{"compound": "amorphous ZrO2 on amorphous Al2O3", "system": "O atom (bonded to 3 Al at 1.77 to 1.83 Å; 1.9 Å from the defect's centre; 3.2 Å into the amorphous Al2O3 from the interface) at an O vacancy (charge +2; 4.2 Å into the amorphous Al2O3 from the interface) in a stack", "method": "HSE06 ΔSCF", "remark": "atoms' shifts narrowly missed their lab check; one small model of the interface; includes a wider rearrangement of the stack; includes this model's interface dipole", "core-level shift (CLS) of O 1s from its mean binding energy inside the pristine (defect-free) amorphous ZrO2 [eV]": 1.42}
{"compound": "a-HfO2/ML-WS2", "system": "O atom (bonded to 2 Hf at 1.89 to 2.07 Å with an angle of 144°; 0.0 Å from the defect's centre; 2.0 Å into the amorphous HfO2 from the interface) at an O dangling bond (backed by one Hf) (charge -1; 2.0 Å into the amorphous HfO2 from the interface) in a stack", "method": "r2SCAN ΔSCF on HSE06+D3(BJ) geometries", "remark": "atoms' shifts narrowly missed their lab check; one small model of the interface", "O 1s BE shift vs. the same atom without the defect [eV]": -1.53}
{"compound": "amorphous Al2O3 on amorphous InGaZnO4", "system": "O atom (bonded to 1 Ga at 1.90 Å, 1 Zn at 1.97 Å and 2 In at 2.15 to 2.25 Å; 3.2 Å from the defect's centre; 7.0 Å into the amorphous InGaZnO4 from the other interface) at an O vacancy with added 2 H (charge +2; 6.8 Å into the amorphous InGaZnO4 from the interface) in a stack", "method": "PBEsol ΔSCF on HSE06 geometries", "remark": "atoms' shifts narrowly missed their lab check; one small model of the interface; includes a wider rearrangement of the stack; atoms move off their sites", "core-level shift (CLS) of O 1s from its mean binding energy inside the pristine (defect-free) amorphous InGaZnO4 [eV]": 0.51, "ΔE_init(O 1s) relative to the mean binding energy inside defect-free a-InGaZnO4 [eV]": 0.39, "screening contribution to the O 1s binding-energy shift with respect to the average inside the a-InGaZnO4 without the defect [eV]": 0.12}
{"compound": "a-InGaO (In:Ga = 1:5)", "system": "O atom (neighbours Ga at 1.83 Å (which has 4 O), Ga at 1.88 Å (4 O), Ga at 1.92 Å (4 O); 2.42 Å from the defect) at an O vacancy (charge +2; the missing O was bonded to 3 Ga; nearest metals Ga at 2.2 Å, Ga at 2.6 Å, Ga at 2.9 Å, Ga at 3.1 Å and Ga at 3.1 Å)", "method": "LAK ΔSCF on r2SCAN geometries", "remark": "not checked against measurements; a learned potential made the glass; without the cell's charged background, about 0.2 eV higher per unit of positive charge", "O 1s core-level binding energy shift relative to the O average in the defect-free film [eV]": 1.35}
{"compound": "rutile (TiO2)", "system": "gallium–magnesium complex (GaTi–MgTi), charge -3, atom: O with 1 Ti at 1.79 Å, 1 Ga at 1.93 Å and 1 Mg at 2.02 Å, 1.9 Å from the defect", "method": "r2SCAN ΔSCF", "remark": "such values missed their lab check", "O 1s binding energy shift with respect to the pristine bulk [eV]": -0.21, "O 1s initial-state CLS vs. defect-free bulk [eV]": -0.50, "final-state term of the O 1s CLS (referenced to the defect-free bulk) [eV]": 0.29}
{"compound": "zircon-type HfSiO4", "system": "vacancy–hydrogen complex (V_Hf–H_i), charge -1, atom: O with 1 O at 1.49 Å, 1 Si at 1.71 Å and 1 Hf at 2.36 Å, 2.3 Å from the defect", "method": "HSE06 ΔSCF on r2SCAN geometries", "remark": "such values missed their lab check", "O 1s binding energy shift with respect to the pristine bulk [eV]": 2.26}
{"compound": "amorphous In-Ga-Zn oxide (In:Ga:Zn = 5:1:3)", "system": "O atom (neighbours Zn at 1.99 Å (which has 3 O), In at 2.13 Å (5 O), In at 2.25 Å (6 O), In at 2.41 Å (5 O); 2.51 Å from the defect) at an O vacancy (charge 0; the missing O was bonded to 2 In and 2 Zn; nearest metals Zn at 1.6 Å, Zn at 1.7 Å, In at 2.0 Å, In at 2.3 Å and Ga at 3.3 Å)", "method": "LAK ΔSCF on r2SCAN geometries", "remark": "not checked against measurements; a learned potential made the glass; the structure isn't a minimum in HSE06", "O 1s core-level binding energy shift relative to the O average in the defect-free film [eV]": -0.58}
{"compound": "o-Hf0.5Zr0.5O2(100)/a-SiO2 heterostructure", "system": "O atom (bonded to 2 Hf at 2.14 to 2.30 Å and 2 Zr at 2.21 to 2.33 Å; 4.6 Å from the defect's centre; 2.3 Å into the orthorhombic Hf0.5Zr0.5O2 from the interface) at an O vacancy (charge 0; 1.9 Å into the amorphous SiO2 from the interface) in a stack", "method": "HSE06 ΔSCF", "remark": "atoms' shifts narrowly missed their lab check; one small model of the interface; the alloy is an ordered stand-in", "O 1s binding-energy shift relative to the defect-free orthorhombic Hf0.5Zr0.5O2 mean line [eV]": 0.10}
{"compound": "amorphous In-Zn oxide (In:Zn = 1:1)", "system": "O atom (of those within 4 Å) whose 1s level changes most at interstitial H (charge -1)", "method": "r2SCAN ΔSCF", "remark": "not checked against measurements; a learned potential made the glass; without the cell's charged background, about 0.2 eV higher per unit of positive charge; some sites may ionize in a larger cell; some sites aren't minima in HSE06; some sites include a lasting rearrangement of the glass; most sites probably have a lower form", "mean O 1s binding energy of 29 sites minus that of all O atoms in the defect-free film [eV]": -0.35, "XPS binding-energy shift of O 1s from the oxygen average in the defect-free film (lowest value among 29 sites) [eV]": -1.09, "maximum ΔEB(O 1s) over 29 sites, referenced to the mean for O in the defect-free film [eV]": 0.35, "ΔEB(O 1s) averaged over the 4 sites with a first coordination shell of 2 In and 1 Zn, measured from the mean O value in the film without defects [eV]": -0.54, "ΔEB(O 1s) averaged over the 5 sites with a first coordination shell of 2 In and 2 Zn, measured from the mean O value in the film without defects [eV]": -0.30, "O 1s XPS binding-energy shift from the element's average in the defect-free film (mean over the 6 sites 3-fold coordinated by In) [eV]": -0.57}
{"compound": "amorphous In-Ga oxide (In:Ga = 2:1)", "system": "O atom (neighbours Ga at 1.84 Å (which has 4 O), In at 2.19 Å (5 O), In at 2.44 Å (5 O), In at 2.44 Å (6 O); 2.33 Å from the defect) at an O vacancy (charge 0; the missing O was bonded to 2 In and 2 Ga; nearest metals Ga at 1.6 Å, In at 2.1 Å, Ga at 2.2 Å, In at 2.4 Å and Ga at 3.4 Å)", "method": "LAK ΔSCF on r2SCAN geometries", "remark": "not checked against measurements; a learned potential made the glass; the structure isn't a minimum in HSE06", "O 1s core-level binding energy shift relative to the O average in the defect-free film [eV]": -0.08}
{"compound": "TiN(111), with a full layer of NH in the places of the next N", "system": "O atom (in H2O, which has no bond to the surface; bonded to 2 H; accepting an H bond from N, donating an H bond to O) of reacted H2O2 (split into O (on Ti) and H2O (with no bond to the surface)), coverage 1.08 per nm²", "method": "RPBE ΔSCF on r2SCAN+rVV10 geometries", "remark": "not checked against measurements; an idealized termination; other products may be lower; a charge-transfer final state, so the main line may lie higher", "vacuum-referenced O 1s binding-energy shift ΔEb (adsorbate-free work function φ added) from O attached to H and O in gaseous H2O2 [eV]": -5.49}
{"compound": "a-SiO2 between two TaN(001) contacts (4.0 extra O/nm²)", "system": "O atom (bonded to 1 Si at 1.60 Å and 1 Ta at 1.88 Å with an angle of 176°; 3.1 Å from the defect's centre; 1.8 Å into the amorphous SiO2 from the electrode's outer plane) at O on N's site (in the electrode's outer plane) in a stack", "method": "LAK ΔSCF on r2SCAN geometries", "remark": "atoms' shifts narrowly missed their lab check; one small model of the interface", "O 1s BE shift vs. the same atom without the defect [eV]": 0.20}